{"compound": "a-SiO2 with 4.1 surface OH sites per nm²", "system": "band of the bend of OH bonded to Si (mixed with the Si-O stretch of OH bonded to Si; motion of the slab's own bonds; one mode per cell) at the reacting site after the step O-H* + SiH2I2 → O-SiH2I* + HI, 1.5 nm² cell", "method": "r²SCAN+rVV10", "remark": "not checked against measurements; one small patch, and a learned potential made the glass; the product may have lower forms", "infrared band strength per cell for out-of-plane polarisation [km/mol]": 0.1}